Computed values

Within HSE, MgSc₂WO₄N₂ in #1 is found to have a theoretical band gap Eg of 4.1 eV.

Within r²SCAN, LiAl(CO₃)₂ in #148 is found to have an E_form of -2.1 eV atom⁻¹.

Y₃Mg₂NbN₆ in #12 was studied in HSE, where its theoretical minimum direct band gap equals 1.73 eV.

Within r2SCAN+rVV10, LaAlSiS5 in Fmmm is found to have a mass density of 2.60 g cm⁻³, a ΔE vs. competing phases of 108 meV per atom and a cohesive energy of the solid of 4.92 eV atom⁻¹.

Within r²SCAN, ErCrCoSi2 in P4/nmm is found to have a compression modulus of 125 GPa.

YAlB₂O₆ in #15 was studied in r2SCAN0, where its net magnetization equals 0.0 Bohr magnetons per atom.

GeRuO₃ in #8 was studied in r²SCAN, where its net magnetization equals 0.0 Bohr magnetons per atom.

ScInTe₂ in #166 was studied in r2SCAN+rVV10, where its compression modulus equals 37 GPa.

Co3Fe7SbO16 in P63mc was studied in r2SCAN+U, where its E_form equals -1.6 eV atom⁻¹.

Ca₃CSe in #156 (spin-restricted) was studied in r²SCAN, where its mass density equals 2.52 g cm⁻³, its cohesive energy of the solid equals 4.25 eV atom⁻¹ and its electronic density of states at the Fermi level N(EF) equals 0.341 per eV per atom.

MnFeSe₂I in #141 was studied in r2SCAN+rVV10, where its mass density equals 5.57 g cm⁻³, its ΔE vs. competing phases equals 73 meV per atom, its cohesive energy of the solid equals 3.60 eV atom⁻¹ and its electronic density of states at the Fermi level N(EF) equals 0.38 per eV per atom.

ScAg₃GaBi₃ in #123 (spin-restricted) was studied in r2SCAN+rVV10, where its E_form equals -0.2 eV atom⁻¹.

A (103) slab of Hf₂TiN in #71 was studied in r²SCAN, where its surface energy σ equals 1.9 J/m².

Within r²SCAN, CrTi2Te2 in I4/mmm is found to have a largest atomic magnetic moment of 3.09 Bohr magnetons, a magnetization of 0.00 T, a magnitude of the spin polarization at the Fermi level of 0.00 % and an energy of the lowest non-ferromagnetic order relative to the ferromagnetic state of -5 meV per magnetic atom.

TiMoPt₂ in #51 was studied in r²SCAN, where its E_form equals -0.7 eV atom⁻¹.

Y₂Cu₃ in #63 was studied in r²SCAN, where its volume equals 20 Å³ per atom.

Within r²SCAN, K₂Nd₂OTe₂ in #139 is found to have an E_form of -1.8 eV atom⁻¹.

Mn₂Ni₃Si₃ in #62 was studied in r²SCAN, where its volume equals 12 Å³ per atom.

Lu₃Co₁₃B₂ in #65 (double counting: fixed, bands: pbesol, kelvin: 600) was studied in PBEsol+DMFT at 600 K with a fixed double counting, where its relative DMFT spectral weight of the magnetic ions at the poorer gap edge (taken as 0 for no gap or a gap set by a wide band) equals 0.00 %.

CdGa₂SnP₄ in #82 was studied in r²SCAN, where its mass density equals 4.53 g cm⁻³, its ΔE vs. competing phases equals 22 meV per atom and its cohesive energy of the solid equals 3.27 eV atom⁻¹.

Within r²SCAN, a (31̄2̄1) slab of LiSiBO₄ in #146 is found to have a surface energy σ of 1.3 J/m².

Zr₂AgB₃ in #160 was studied in r²SCAN, where its volume equals 13 Å³ per atom.

Within r2SCAN+rVV10, a (110) slab of alpha-tungsten trioxide in #130 (remark: perhaps lowered by a distortion) is found to have a surface energy σ of 0.8 J/m².

ZnBeBPN₄ in #82 was studied in DD-RSH-CAM with spin-orbit coupling, where its theoretical difference between the lowest direct and fundamental band gaps (E_dir − Eg) in DD-RSH-CAM equals 0.16 eV.